Calculated properties

Crystal  System  Functional  Remark  Interatomic distance across the newly formed Ru–O bond in the relaxed product [angstrom]
aminated monoclinic HfO2(001), with 3.8 bridging NH2 and 3.8 bridging OH per nm²  reaction Ru(tmm)(CO)3 → Ru(tmm)(CO)2* + CO (Ru(tmm)(CO)3 = tricarbonyl(trimethylenemethane)ruthenium), 1.06 nm² cell  r2SCAN+rVV10  the slab has a lower form  2.35